| Crystal | Symmetry | Case | Theory | Remark | Result | experiment |
|---|---|---|---|---|---|---|
| ordered Hf0.25Zr0.75O2 | P-42m | -3% (110) biaxial strain | DFT-PBEsol | without LO-TO splitting | top zone-centre optical mode 728 cm^-1 | - |
| ordered W0.5Mo0.5Al5 | P312 | +0.75% [1-100] uniaxial strain | EAM (force field) | - | E(ε) − E(0) 0.190 meV per atom; uniaxial stress (tension positive) 0.463 GPa | - |
| S8Sn2TaW | Pmm2 | - | DFT (LDA) | - | mean density of states in a window of roughly ±0.4 eV centred on EF 0.388 states/eV per atom | - |
| S5Se3Sn3Ti | P3m1 | +2.4% uniaxial deformation along [1-100], cell otherwise fixed | PBE+D3(BJ) | - | smallest first-neighbour distance of tin 2.580 Å; maximum first-shell Sn–neighbour separation r_max 2.702 Å | - |
| C4Mo2SiTi | P3m1 | 20% unlike-species pairs, P3m1 ordering | DFT-PBEsol | - | mean density of states in a window of roughly ±0.4 eV centred on EF 0.281 states/eV per atom | - |
| BeCd2Se4Zn | Pm | - | DFT-PBE | - | avg. NN distance at the Be site (4 neighbors) 2.341 Å | - |
| Cs2HgO6S2 | R-3m | - | DFT-PBEsol | - | bulk modulus B0 36 GPa | - |
| CHfN4Ti4 | R3m | - | DFT-PBEsol | - | atomic volume 9.9 Å3/atom | - |
| S2SeZn3 | C222 | - | PBE+D3(BJ) | - | mass density 5.100 g/cm3; average nearest-neighbor distance ⟨dNN⟩ 2.385 Å; cell parameter a 3.781 Å; length of lattice vector b 6.658 Å; c lattice constant 8.775 Å; avg. NN distance at the Zn site (2 neighbors) 2.372 Å | - |
| ordered GaP0.25As0.25Sb0.5 | Pm | -1.2% [100] uniaxial strain | DFT-PBE | - | E(ε) − E(0) 0.741 meV per atom; uniaxial stress (tension positive) -0.757 GPa | - |
| ordered In0.5Ga0.375Al0.125N | P-4 | +3% equibiaxial strain in (001), other strain components zero | DFT-PBEsol | - | average nearest-neighbor distance ⟨dNN⟩ 2.033 Å; smallest first-neighbour distance of indium 2.177 Å; maximum first-shell In–neighbour separation r_max 2.194 Å | - |
| hexagonal WO3 | P6/mmm | - | DFT-r2SCAN | - | CBM effective mass 0.28 m0 | WO3 (P21/c): electron mass = 0.9 m_e (298 K, approximate value) |
| ordered SrHf0.5Ti0.5O3 | I4/m | - | DFT-PBE | doubtful: it includes the strain energy of another functional's geometry | formation energy -3.20 eV/atom | - |
| ordered Ge0.75Si0.25 | P63mc | [0001], [1-100] shear strain component = +1.5% | PET-MAD-S 1.6 (machine-learned potential) | - | lowest zone-center optical phonon frequency (negative if imaginary) 52.41 cm^-1 | - |
| O6PbSnSrZr | Pm | - | DFT-PBE | doubtful | direction-averaged hole mass mh (harmonic mean) 1.676 m0 | - |
| Ge4Si3Ta | P-43m | - | PET-OMat-S (machine-learned potential) | - | formation energy 0.40 eV/atom | - |